DFT results

crystal  symmetry  case  functional  remark  result
Si (elemental silicon)  Fd-3m, #227  periodically ordered alloy containing 1 Sn_Si per 16 Si lattice sites, F-43m Si15Sn cell, zero net charge, (111)[11-2] shear deformation with all other strains free to relax  r²SCAN  -  separation of the silicon–tin neighbours most extended by the load when sheared to 17.5% strain 2.539 Å; separation of the silicon–tin neighbours most extended by the load when sheared to 21% strain 2.551 Å; separation of the silicon–tin neighbours most extended by the load when sheared to 24.5% strain 2.564 Å; separation of the silicon–tin neighbours most extended by the load when sheared to 28% strain 2.579 Å; separation of the silicon–tin neighbours most extended by the load when sheared to 31.5% strain 2.594 Å; separation of the silicon–tin neighbours most extended by the load when sheared to 35% strain 2.612 Å
amorphous SiO2 with 4.1 OH per nm²  -  etch step (*O)3SiF + NH3(g) → (*O)2SiF(NH2) + *OH (NH3 breaking the Si-O back bond), at the Si that starts bonded to F at 1.58, O at 1.60, O at 1.61 and O at 1.63 Å, whose 1.61 Å bond breaks, 1.45 nm² cell  HSE06-D3(BJ)//r2SCAN+rVV10 with a CCSD(T) cluster correction  not checked against measurements; one patch of a glass that a learned potential made; one site of one small amorphous model; the reference surface relaxed to a lower form; the surface is metastable, as it has a lower form  adsorption energy E_ads before reaction (negative = exothermic) -0.65 eV; relative energy of the product (separated reactants = 0) -0.62 eV
N–Rh pair (neutral atoms, isolated)  -  lowest of the calculated electronic states  scalar-relativistic r2SCAN  -  gap from the lowest to the next electron configuration found with the atoms 1.1 Å apart 0.71 eV; gap from the lowest to the next electron configuration found with the atoms 1.2 Å apart 0.47 eV; gap from the lowest to the next electron configuration found with the atoms 1.3 Å apart 0.19 eV; gap from the lowest to the next electron configuration found with the atoms 1.4 Å apart 0.07 eV; gap from the lowest to the next electron configuration found with the atoms 1.5 Å apart 0.28 eV
amorphous In-Ga-Zn oxide (In:Ga:Zn = 2:1:1)  -  O atom (neighbours Ga at 1.86 Å (which has 4 O), Ga at 1.87 Å (4 O), In at 2.12 Å (6 O)), defect-free, quenched sample 2, 1 eV broadening, energy scale calibrated to ZnO's measured peak  r2SCAN with a full core hole  such values missed their lab check; a learned potential made the glass  leading-edge position of the O K-edge XAS at σ_abs = 0.25 Mb 532.50 eV; center of gravity of the O K-edge absorption from 528 to 548 eV 538.62 eV; O K-edge NEXAFS peak position (1st of 3) 535.1 eV; energy position of oxygen K-edge XANES peak 2 of 3 537.4 eV; O K-edge photoabsorption peak location (no. 3 of 3) 544.4 eV
Ce-doped monoclinic Hf0.5Zr0.5O2 (P21/c) with 6.25% of cation sites substituted  -  film constrained in plane to the (111) net of the polar phase, biaxially strained by +1%, own lowest-energy orientation, alloy modeled by one Hf15Zr15Ce2O64 SQS  r²SCAN  not checked against measurements  ΔE vs. polar Pca21 film 28.7 meV per formula unit
gaseous ZnMeCl  -  name: chloro(methyl)zinc  binary-encounter-Bethe (BEB) theory on Hartree-Fock orbitals with an ωB97M-V threshold  not checked against measurements  total ionisation cross section σ_ion for 100 eV electrons 8.63 Å²; total ionisation cross section σ_ion for 200 eV electrons 7.04 Å²; total ionisation cross section σ_ion for 500 eV electrons 4.37 Å²; total ionisation cross section σ_ion for 1000 eV electrons 2.75 Å²
organosilicate glass (SiCOH) with CH3/Si = 1 (Si22C22O33H66 model)  -  reaction Si-CH3 + HF → Si-F + CH4 of one molecule with one Si-CH3 bond, single site chosen for a low-energy transition state: bond length 1.85 Å, Si under attack with 2 O and 2 C neighbors, departing C with 3 H and 1 Si neighbors and angles to the bond of 111°, 111° and 113°  PBE0-D3(BJ) on r2SCAN+rVV10 geometries  not checked against measurements; the glass is a bond-switching model  initial-state energy (molecule next to the bond) referenced to the free gas and the bare glass -0.42 eV
amorphous InGaZnO4  -  O atom (bonded to 2 Ga and 1 Zn; 2.62 Å from the defect) at an O vacancy (charge +2; the missing O was bonded to 1 In, 1 Ga and 2 Zn; nearest metals Zn at 1.9 Å, Ga at 2.4 Å, Zn at 2.5 Å, In at 2.6 Å and Ga at 3.4 Å)  r²SCAN  such values missed their lab check; a learned potential made the glass; includes a lasting rearrangement of the glass  ¹⁷O C_Q 4.06 MHz; EFG asymmetry parameter η 0.51
polar orthorhombic (Pca21) ZrO2 with In on 3.12% of the cation sites and Ta on 3.12% of the cation sites  -  stress-free, one quasi-random Zr30InTaO64 cell  HSE  not checked against measurements  average high-frequency dielectric constant ε∞ 4.69
gaseous MnO2Cl  -  name: chlorodioxomanganese  ωB97M-V//ωB97X-D3(BJ)  not checked against measurements; a ground state's spin is unsure  EA_vert 3.22 eV
Tl–Pb pair (neutral atoms, isolated)  -  lowest-energy state found, ratio of the interatomic potential to the unscreened nuclear repulsion  scalar-relativistic r2SCAN  not checked against measurements  interatomic screening function at 1 Å separation 0.00449; interatomic screening function at 1.1 Å separation 0.00318
hexafluorobutadiene adsorbed on bare cubic TaN(100), distorted  -  coverage 0.65 per nm², intact  r2SCAN+rVV10  the thin slab distorts; the surface is metastable, as it has a lower form; at best metastable, as a reacted form is lower in r2SCAN+rVV10  net charge of the adsorbed species by Bader partitioning -1.34 e; change in surface work function due to the adsorbate 0.71 eV
one Re atom on free-standing graphene with a Stone-Wales defect  -  -  r2SCAN+rVV10  this method missed its lab check  energy at the most stable site relative to bulk Re 5.08 eV; transition-state energy of through-layer migration, bulk rhenium as reference 8.42 eV; energy relative to an adatom on the pristine sheet at its deepest site -2.72 eV; energy of the penetration transition state referenced to the adatom on the pristine sheet 0.62 eV
gas-phase ion-pair formation e⁻ + GaMe2(iBu) → GaMe(iBu)⁺ + CH3⁻ + e⁻  -  -  r2SCAN-D4//ωB97X-D3(BJ)  not checked against measurements  thermochemical threshold at 0 K 8.81 eV
Si DB (back bonds: 2 Ge, 1 O) near the HfO2/SiO2/Si0.75Ge0.25(001) interface (Si0.75Ge0.25 pseudomorphic to Si)  -  0.4 Å into the Si0.75Ge0.25 from interface 4, the lower (001) face of Si0.75Ge0.25 against SiO2, total charge 0, reaction: Si-H + HF → Si-F + H2  RPBE + transition-state theory with a kT/h prefactor  one path at one site in one model; not checked against measurements  lg(kf/s⁻¹), ZPE-corrected, at 125 °C -6.7; lg(kf/s⁻¹), ZPE-corrected, at 400 °C 1.5
beta-trisilicon tetranitride  -  hafnium-for-silicon substitution (HfSi), charge -1, spin 1/2, about Cs symmetry, nucleus: Si with 4 N at 1.67 to 1.74 Å, 3.24 Å from the atom with the most spin  DD-PBE0 on HSE06 geometries  the isotropic part lacks core polarization  Fermi-contact hyperfine coupling a for silicon-29 -13.7 MHz; axial component b of the ²⁹Si hyperfine tensor (A∥ = a + 2b) -1.02 MHz
amorphous indium gallium zinc oxide with an atomic ratio of In:Ga:Zn = 1:3:6  -  O atom (bonded to 2 In and 2 Zn; 3.77 Å from the defect) at an O vacancy holding one H (charge -1; as H on metal; the missing O was bonded to 2 Ga and 2 Zn; nearest metals Ga at 1.3 Å, Zn at 1.8 Å, Zn at 2.0 Å, Zn at 3.1 Å and Ga at 3.6 Å)  r²SCAN  such values missed their lab check; a learned potential made the glass; metals trap two of the electrons, and in HSE06 such forms are almost never as stable as charge +1; includes a lasting rearrangement of the glass  ¹⁷O C_Q 3.20 MHz; EFG asymmetry parameter η 0.14
CH3C(O)C(CH)CH2(ads) → CH2C(CH)C(CH2)O(ads) + H(ads) on the Ru(10-11) surface  -  -  harmonic transition-state theory on r2SCAN+rVV10//rev-vdW-DF2  the same calculation in rev-vdW-DF2 missed its lab check on barriers  log10 of the forward rate constant in s⁻¹ at 200 °C 8.4; log10 of the forward rate constant in s⁻¹ at 300 °C 9.2; log10 of the forward rate constant in s⁻¹ at 400 °C 9.7; lg(k_rev/s⁻¹) at 300 °C, site-normalised, unit coverages 5.1
the gas-phase dissociative ionization e⁻ + RhCp(C2H4)(CO) → RhCp(C2H4) + CO⁺ + 2 e⁻  -  -  PBE0-D3(BJ)//ωB97X-D3(BJ)  not checked against measurements  thermochemical threshold at 0 K 16.21 eV
transition state for formation of Nb(SiH3)(CH3)3Cl and SiH3Cl from Nb(CH3)3Cl2 and Si2H6 by homogeneous vapor-phase silylation  -  along the singlet reaction coordinate  ωB97X-D3(BJ)  -  length of the forming Si–Cl bond 2.26 Å; Mayer bond order of the incipient Si···Cl bond 0.72
the aqueous cleavage of the Si-N bond of Si(OH)2F-NHSiH3 (a cluster model of silicon nitride) by OH⁻  -  3 further explicit waters, etchant at 1 mol/L, associative path  ωB97M-V/SMD//B3LYP-D4  this method missed its lab check; ωB97M-V's Si-N barriers are far below those from measured etch rates  ΔG‡ component at 25 °C from the electronic energy in vacuum 44.7 kJ/mol; solvation contribution to the Gibbs free energy of activation (implicit solvent, 25 °C) 0.8 kJ/mol; zero-point energy contribution to the Gibbs free energy of activation at 25 °C -1.6 kJ/mol; thermal enthalpy term in the activation free energy at 25 °C -4.8 kJ/mol; −TΔS‡ at 25 °C 10.7 kJ/mol
gaseous Rh(Me-amd)(CO)2  -  Me-amd: N,N'-dimethylacetamidinate  PBE0-D3(BJ)  -  Rh–N distance, centre to ligand 2.067 Å; Rh–C distance, centre to ligand 1.846 Å; q_IAO(Rh) of the central atom 0.45 e; net Bader charge on the Rh center 0.65 e
beta-gallia  C2/m, #12  chromium-for-gallium substitution (CrGa), most stable geometry for each charge state  DD-r2SCAN  not checked against measurements  Ω_rel at q = 0 0.5 Å3
gaseous TaH4  -  name: tantalum tetrahydride  CCSD(T)//ωB97X-D3(BJ)  not checked against measurements  IP_vert 7.84 eV; AIE 7.85 eV; EA_vert 1.11 eV; EA (adiabatic) 1.27 eV; anion VDE 1.37 eV